{"compound": "gas-phase ligand exchange Ru(acac)2(CO)2 + BH3 → RuH(acac)(CO)2 + BH2OC(CH3)(CHC(CH3)(O))", "system": "acac: acetylacetonate", "method": "PBE0-D3(BJ)//ωB97X-D3(BJ)", "remark": "not checked against measurements", "ΔH_TS (298 K, singlet, step 2 of 2, vs. separated reactants) [kJ mol⁻¹]": -62.4}
{"compound": "ZrSSe stacked AbC BaC on a SnSe₂ layer, its Se side down and S side up (Se-Zr-S)", "system": "bottom-up stacking notation, uppercase anions, strained into a commensurate 1×1 cell", "method": "optB86b-vdW", "remark": "not checked against measurements", "electrostatic potential of the top vacuum region relative to the bottom one [mV]": -48.0, "interlayer shear phonon frequency with the layers treated as rigid [1/cm]": 16.3, "interlayer breathing mode frequency in the rigid-layer approximation [1/cm]": 31.2}
{"compound": "clean W(110)", "system": "surface W atom (bonded to 10 W, and to O of the adsorbate; level with the adsorbate-free surface's top heavy atom; one of 2 alike) beside the adsorbed product of the step H2O → OH* + H* (H2O dissociates at a bond to H), adsorbed at a surface density of 0.88 × 10¹⁴ per cm²", "method": "RPBE ΔSCF on r2SCAN+rVV10 geometries", "remark": "its lab check passed, but had no case like this; the product may have lower forms", "BE(W 4f7/2) relative to the Fermi edge with single-line experimental calibration [eV]": 31.28, "ΔBE(W 4f7/2) vs. the substrate peak [eV]": -0.11}
{"compound": "α-quartz SiO2(10-10) with 7.6 vicinal silanols per nm², after adsorbing 4.6 HF per nm²", "system": "removal of one surface atom as H2O(g), 1.31 nm² surface cell", "method": "rev-vdW-DF2//r2SCAN+rVV10", "remark": "not checked against measurements; an upper bound", "ΔE_rem (minimum over sites found, any ligands supplied by the surface) [eV]": 0.51}